Calculated properties

When Ca$_3$Hf$_2$TaN$_6$ (calcium hafnium tantalum nitride) (space group No. 12) is calculated with r2SCAN, the electric field gradient V$_{zz}$ at Hf is 6.30 ×10²¹ V/m², the electric field gradient asymmetry η at the hafnium nucleus is 0.20, the magnitude of the Hf quadrupole coupling constant is 514 MHz, the highest-frequency Hf NQR line is 110 MHz, the electric field gradient V$_{zz}$ at Ta is -9.51 ×10²¹ V/m² and the electric field gradient asymmetry η at the tantalum nucleus is 0.07.

We ran r2SCAN+U shifted to the HSE06 gap on CaNi2(P2O7)2 (space group P1) and found that its computed offset of the absorption onset above the band gap is 0.01 eV, its E$_{onset}$ (direct absorption, α = 10/μm) is 1.15 eV, its coefficient of direct absorption for 589 nm light is 14 per μm and its photovoltaic efficiency limit of a 0.5 μm film from direct optical transitions is 32.9 %.

We ran r2SCAN on Ag$_2$CuSb (silver copper antimonide) (space group No. 123) and found that its average imaginary part of the interband relative permittivity (800–2500 nm) is 10.

When 1T-VS$_2$ is calculated with r2SCAN+rVV10, the magnitude of the S quadrupole coupling constant is 6.37 MHz and the highest-frequency S NQR line is 3.19 MHz.

When Y2FeIr3 (space group R-3m) is calculated with r2SCAN, the average Bader charge of Y is 1.67 e, the average Bader charge of Fe is 0.36 e and the average Bader charge of Ir is -1.23 e.

When W$_9$C$_4$ (tungsten carbide) (space group No. 155) is calculated with r2SCAN, the number of 5d electrons per tungsten atom in filled states is 4.9, the centroid of the occupied W 5d PDOS (E$_F$ = 0) is -3.72 eV, the number of 2p electrons per carbon atom in filled states is 3.3 and the centroid of the occupied C 2p PDOS (E$_F$ = 0) is -6.19 eV.

We ran r2SCAN+U on intermetallic KEuHgBi (space group No. 216) and found that its average on-site plus induced spin moment μ$_s$ per Eu is 6.98 Bohr magnetons.

When intermetallic Fe$_5$Rh (space group No. 12) is calculated with r2SCAN, the elastic constant C$_{46}$ is 8.4 GPa.

When intermetallic WIr$_2$Pt$_4$ (space group No. 12) is calculated with r2SCAN, the product of resistivity and electron mean free path along the least favourable axis is 13.5 ×10⁻¹⁶ Ω m².

When CuC2N3 (space group Cmcm) is calculated with HSE06, the computed E$_g$ is 3.40 eV.

We ran r2SCAN+U on Cs$_2$NaV$_3$F$_{12}$ (cesium sodium vanadium fluoride) (space group No. 148) and found that its net magnetization is 0.33 μ_B/atom.

When intermetallic La$_5$Ga$_4$Al (space group No. 123) is calculated with r2SCAN, the number of 5d electrons per lanthanum atom in filled states is 2.2, the centroid of the occupied La 5d PDOS (E$_F$ = 0) is -1.88 eV, the number of 4f electrons per lanthanum atom in filled states is 0.2, the centroid of the occupied La 4f PDOS (E$_F$ = 0) is -0.98 eV, the number of 4s electrons per gallium atom in filled states is 1.2 and the centroid of the occupied Ga 4s PDOS (E$_F$ = 0) is -5.86 eV.